Simulation summary

Crystal  Space group  System  Functional  Remark  Result
amorphous Si2N2O  -  reaction Si-O + H2S → Si-SH + H-O of one molecule with one Si-O bond, at one 1.63 Å bond picked for a low transition state and for a low product, with the attacked Si bonded to 3 O and 1 N, and the leaving O to 2 Si at an angle of 120° to the bond  r2SCAN+rVV10  a learned potential made the glass  zero-point correction to the energy of the molecule beside the bond before it reacts (relative to the free gas and the empty glass) 0.09 eV
m-hafnium(IV) oxide  -  (Zr_{Hf}–Ca_{Hf}) defect complex, charge -1, spin 1/2, about C1 symmetry, nucleus: Hf with 7 O at 2.03 to 2.27 Å, 3.99 Å from the atom with the most spin  r2SCAN on HSE06 geometries  this charge is never the stable one; the isotropic part lacks core polarization  isotropic ¹⁷⁷Hf hyperfine coupling a 5.61 MHz; axial ¹⁷⁷Hf hyperfine coupling b (A∥ = a + 2b) 3.67 MHz
In-Ga-Zn oxide (amorphous, 4:1:1 metal atomic ratio)  -  O atom (bonded to 2 In and 2 Ga; 2.77 Å from the defect) at an O vacancy with one H 2.6 Å away (charge -1; as H on metal; the missing O was bonded to 3 In and 1 Zn; the metals nearest to the vacant site are Ga at 1.7 Å, In at 1.7 Å, In at 2.5 Å, In at 2.9 Å and Zn at 3.2 Å)  HSE06 on r2SCAN geometries  such values missed their lab check; a learned potential made the glass; metals trap two of the electrons, and in HSE06 such forms are almost never as stable as charge +1  quadrupole coupling C_Q of ¹⁷O 2.95 MHz
gas-phase dissociative ionization e⁻ + CrO2Et2 → CrO2Et⁺ + C2H5 + 2 e⁻  -  -  r2SCAN-D4//ωB97X-D3(BJ)  not checked against measurements  thermochemical threshold energy at 0 K 10.85 eV
SiHCl₃* → SiHCl₂* + Cl* over RuSi(110) in the CsCl structure type, Ru/Si-terminated, carrying 2.1 TMM/nm²  -  0.97 nm² cell, tmm: trimethylenemethane  harmonic transition-state theory on RPBE//rev-vdW-DF2  it may split as it lands; the reactant is unbound in this method, so this means little  log10 of the forward rate constant in s⁻¹ (200 °C) 0.3; log10 of the forward rate constant in s⁻¹ (300 °C) 2.3; log10 of the forward rate constant in s⁻¹ (400 °C) 3.8
transition state of the gas-phase abstraction MoH2(EtCp)2 + CH3 → MoH(EtCp)2 + CH4  -  via the spin-doublet route  ωB97X-D3(BJ)  -  Mo-H distance (breaking bond) 1.70 Å; Mo-H Mayer bond order (breaking bond) 0.75; C-H distance (forming bond) 1.98 Å; C-H Mayer bond order (forming bond) 0.17
N3≡Ga• dangling bond near the HfO₂/GaN(0001) interface  -  0.7 Å into the GaN from interface 1, the Ga face, (0001), of GaN against HfO2, total charge 0, reaction: Ga• + NH3 → Ga-NH2 + H  DFT (r2SCAN)  one path at one site in one model; the released atom ends up bonded, not free; the products have a lower arrangement; the end differs between HSE06 and r2SCAN; not checked against measurements  reverse barrier 0.33 eV
wurtzite aluminium nitride  -  (V_{Al}–S_{N}) defect complex, charge -1, spin 1/2, about C1 symmetry, nucleus: Al with 4 N at 1.87 to 1.90 Å, 1.87 Å from the atom with the most spin  r2SCAN on HSE06 geometries  -  quadrupole coupling eQVzz/h of ²⁷Al 3.77 MHz; net spin on the atom (in its Voronoi cell) -0.001 electrons
H-covered GaN(0001)  -  reaction GeH4(g) + H* → GeH3* + H2(g) (exchange with a surface group; the molecule's H atom bonds to the surface group's H atom, and the rest of the molecule stays on the surface) at a surface Ga atom, H on three top atoms in four, 1.05 nm² cell  RPBE//r2SCAN+rVV10  not checked against measurements  activation barrier (from the adsorbed state) 1.08 eV; transition-state energy (relative to the separated reactants) 1.02 eV; reverse barrier (from the adsorbed products) 0.80 eV
a Si vacancy near the interface of nitrided SiO2 on the polar faces of 4H-SiC  -  1.3 Å into the 4H-SiC from interface 2, the C face, (000-1), of 4H-SiC against nitrided SiO2, at a site bonded to 2 C + 2 N  hybrid DFT (HSE06)  one site in one model; one charge is only metastable; this method missed its lab check  vertical level above valence band of 4H-SiC (charge -4 to -3) 3.55 eV; relaxation energy after the vertical transition (charge -4 to -3) 0.67 eV; mass-weighted displacement ΔQ between the charge states (-3/-4) 1.5 amu^½ Å
adsorbed SiH₃Cl on CoSi(100) (mixed Co/Si termination, CH₂CHCH₂ precoverage 3.4 nm⁻²)  -  1.17 nm² surface supercell  RPBE//rev-vdW-DF2  the same calculation in rev-vdW-DF2 missed its lab check on clean surfaces; the layer rearranges into a higher form than its reference, and a lower one may exist; it may split as it lands  adsorption energy (negative if bound) 0.52 eV; change in adsorption energy from the clean surface (positive if weaker) 1.25 eV
CH3CHCHCH2 adsorbed on Rh(100)  -  -  rev-vdW-DF2  this method missed its lab check  formation energy (against CH4(g) and H2(g)) 1.96 eV
amorphous indium gallium oxide with an atomic In:Ga ratio of 1:5  -  O atom (bonded to 1 In and 2 Ga; 2.18 Å from the defect) at an O vacancy (charge 0; the missing O was bonded to 4 Ga; nearest metals Ga at 1.9 Å, Ga at 1.9 Å, Ga at 2.4 Å, Ga at 2.8 Å and Ga at 3.1 Å)  HSE06 on r2SCAN geometries  such values missed their lab check; a learned potential made the glass; includes a lasting rearrangement of the glass; the sign means little, as η is near 1  quadrupole coupling C_Q of ¹⁷O 3.91 MHz
amorphous SrTiO3  -  reaction Sr-O + H2 → Sr-H + H-O of one molecule with one Sr-O bond, at one 2.47 Å bond picked for a low product, with the attacked Sr bonded to 8 O, and the leaving O to 1 Ti and 2 Sr at angles of 102° and 117° to the bond  rev-vdW-DF2 on r2SCAN+rVV10 geometries  not checked against measurements; a learned potential made the glass; other bonds change too; the search is unsure in glasses with a metal  energy of the molecule beside the bond before it reacts (relative to the free gas and the empty glass) 0.38 eV
pentamolybdenum trisilicide (Mo₅Si₃)  I4/mcm  W₅Si₃-type phase, under pure shear stress on (110) along [11̄1]  DFT (r2SCAN)  -  strain energy (at 1.4% shear strain) 1.2 meV/atom; strain energy (at 3.5% shear strain) 7.3 meV/atom; strain energy (at 7% shear strain) 28.7 meV/atom; strain energy (at 10.5% shear strain) 62.5 meV/atom; strain energy (at 14% shear strain) 106.3 meV/atom; strain energy (at 17.5% shear strain) 157.0 meV/atom
(101) face of alpha-cristobalite SiO₂ carrying 4.9 hydroxyls per square nanometre as single silanols  -  C atom (in a molecule with no bond to the surface; bonded to 3 H and C; one of 2 alike) of intact adsorbed SiH3(NEt2), surface concentration Γ = 0.61 nm⁻²  PBEsol ΔSCF on r2SCAN+rVV10 geometries  not checked against measurements  core-level C 1s binding-energy shift (relative to C bonded to 3 H and C in gaseous SiH3(NEt2)) -0.15 eV
zinc-blende GaAs  F-43m  interstitial Fe, net spin 4 μB at charge +2 and 3 μB at charge +1, in a metastable form at charge +2  hybrid DFT (HSE06)  -  transition level above valence band (+2/+1) 0.01 eV; transition level below conduction band (+2/+1) 1.34 eV
subsurface interstitial N under the Cu(111) surface  -  the most weakly bound atom of an adsorbed layer of 9.9 N atoms/nm² (5 per cell), with the others left on the surface, most stable site 2.15 to 4.3 Å deep  RPBE on rescaled rev-vdW-DF2 geometries  the same calculation in rev-vdW-DF2 missed its lab check on pure metals; the layer reconstructs the surface, and other reconstructions may be lower; metastable, as a structure with two adatoms bonded lies lower; reference state: metastable, as a structure with two adatoms bonded lies lower  energy relative to N on the surface -0.83 eV
bare W(110)  -  C atom (bonded to 3 C, and to W of the surface) of intact adsorbed Ru(EtCp)2, coverage 0.88 per nm²  PBEsol ΔSCF on r2SCAN+rVV10 geometries  not checked against measurements; partly dissociated, with a bond stretched by over 18%  core-level C 1s binding-energy shift (relative to C bonded to 3 C and Ru in gaseous Ru(EtCp)2, after adding the adsorbate-free surface's work function) -1.19 eV
reactant-side complex (gas-phase protolysis, Sn(CH₃)₂(OH)₂ + H₂O → Sn(CH₃)(OH)₃ + CH₄)  -  calculated as a singlet  ωB97X-D3(BJ)  -  H-C distance (bond that the reaction forms) 3.47 Å; H-C Mayer bond order (bond that the reaction forms) 0.00
HCl-modified H-Si(110) (originally one H on each top Si, 0.8 HCl/nm² added)  -  recoil ejection of SiCl from the surface, single trajectory, recoil energy 10.49 eV, whole SiCl group kicked along the outward surface normal, 3 Si–Si bonds to the surface, group's Si atom 2.59 Å below the topmost atom, 1.25 nm² cell, 0 K  r2SCAN molecular dynamics  -  force pulling the SiCl back (at 120.4 fs) 0.44 eV/Å; force pulling the SiCl back (at 182 fs) 0.14 eV/Å
interstitial H near the interface of HfO2 on Ga-terminated GaAs(001)  -  0.1 Å into the amorphous HfO2 from interface 2, the lower cation-terminated (001) face of GaAs against HfO2, bonded to 1 O at charge +1, bonded to 1 Ga + 1 Hf at charge -1  hybrid DFT (HSE06)  one site in one model; the H stays a proton, with its electrons on the stack's own atoms; this method missed its lab check  effective correlation energy U (charge 0) -0.93 eV
amorphous indium zinc oxide with an atomic In:Zn ratio of 2:1  -  In atom (bonded to 5 O; 3.87 Å from the defect) at an O vacancy with one H 3.7 Å away (charge -1; as H on metal; the missing O was bonded to 1 In and 2 Zn; the metals nearest to the vacant site are Zn at 1.7 Å, In at 1.8 Å, Zn at 1.8 Å, Zn at 3.0 Å and In at 3.4 Å)  DFT (r2SCAN)  not checked against measurements; a learned potential made the glass; it may ionize in a larger cell; metals trap two of the electrons, and in HSE06 such forms are almost never as stable as charge +1; without the cell's charged background, about 0.2 eV higher per unit of positive charge; with the core hole its sign may differ  initial-state In 1s binding-energy shift (relative to its element's mean in the defect-free film) 0.31 eV; initial-state In 1s binding-energy shift (relative to the same atom without the defect) -0.06 eV
H-terminated Si₀.₅Ge₀.₅(100)-(2×1) (one H per dimer atom)  -  surface Si atom (bonded to H, Si and Ge, and to F of the adsorbate; level with the adsorbate-free surface's top heavy atom) beside reacted SF4 (split into F3S (on Ge) and F (on Si)), surface concentration Γ = 0.82 nm⁻²  r2SCAN on r2SCAN+rVV10 geometries  one random arrangement of the alloy; other products may be lower  Bader charge of Si (ground state) 1.54 e; Bader charge of Si (with the core hole, counting its charge) 0.72 e
reaction Ru(cymene)(tmm)* → Ru(tmm)* + cymene* on Ru(0001) precovered with 1.9 tmm per nm²  -  1.59 nm² cell, cymene: p-cymene, tmm: trimethylenemethane  RPBE//rev-vdW-DF2  DFT didn't follow the whole path; it binds differently on the clean surface; the clean surface's value is doubtful  energy of the transition state less that on the clean surface, both relative to the gas 0.84 eV
gas-phase ion-pair formation e⁻ + Co(NH2)(iPr-amd) → Co(iPr-amd)⁺ + NH2⁻ + e⁻  -  iPr-amd: N,N'-diisopropylacetamidinato  r2SCAN-D4//ωB97X-D3(BJ)  not checked against measurements  thermochemical threshold energy at 0 K 8.81 eV
Ga₂SSe bilayer of GaSe-type layers in AbbA BaaB stacking, the lower layer S-Ga-Ga-Se and the upper Se-Ga-Ga-S from the bottom  -  sites labeled bottom to top, uppercase for anions and lowercase for cations  DFT (LDA)  not checked against measurements  interlayer spacing between the facing atomic planes 3.157 Å; interlayer shear mode of rigid layers 14.4 cm-1; interlayer breathing mode of rigid layers 28.0 cm-1
H-covered Ge(111)  -  neutral S atom on Ge's site, surface cell area 1.25 nm²  r2SCAN+rVV10  includes a rearrangement of the surface  mean length of the S atom's bonds to the host (in the second atomic layer) 2.36 Å; mean length of the S atom's bonds to the host (in the third atomic layer) 2.37 Å; mean length of the S atom's bonds to the host (in the fourth atomic layer) 2.37 Å
polar orthorhombic (Pca21) Hf0.5Zr0.5O2 with Er on 6.25% of the cation sites and compensating vacancies on 1.56% of the O sites  -  (111) film at -2% biaxial strain, one quasi-random Hf15Zr15Er2O63 cell  r2SCAN+rVV10  -  mean polar displacement of the anions from their fluorite sites 0.279 Å
gaseous BMe2(NEt2)  -  name: (diethylamino)dimethylborane  G0W0@ωB97X-D3(BJ)//ωB97X-D3(BJ)  -  binding energy of occupied level 1 (counted from the highest, with levels of like energy grouped) 9.1 eV; binding energy of occupied level 2 (counted from the highest, with levels of like energy grouped) 10.7 eV; binding energy of occupied level 3 (counted from the highest, with levels of like energy grouped) 11.8 eV; binding energy of occupied level 4 (counted from the highest, with levels of like energy grouped) 12.4 eV; binding energy of occupied level 5 (counted from the highest, with levels of like energy grouped) 12.7 eV; binding energy of occupied level 6 (counted from the highest, with levels of like energy grouped) 13.2 eV
diffusion of the pair of substitutional B and a vacancy on Si sites along the (101) twin boundary in MnP-type NiSi  -  -  RPBE  not checked against measurements  migration barrier (along [010]) 1.03 eV; migration barrier (along [-101]) 1.35 eV; migration barrier in the easiest direction minus the bulk's 0.25 eV; migration barrier in the easiest direction minus the bulk's, plus the segregation energy 0.20 eV
amorphous Ga-Zn oxide (Ga:Zn = 2:1)  -  H atom (neighbours Ga at 1.61 Å (which has 3 O), Ga at 1.95 Å (4 O); nearest O at 2.58 and 2.63 Å) at an O vacancy holding one H (charge +1; as H on metal; the missing O was bonded to 3 Ga; nearest metals Ga at 1.7 Å, Ga at 2.1 Å, Ga at 3.0 Å, Ga at 3.0 Å and Zn at 3.1 Å)  DFT (r2SCAN)  such values missed their lab check, which had only other elements; a learned potential made the glass  quadrupole coupling C_Q of ²H 0.065 MHz; field-gradient asymmetry η 0.29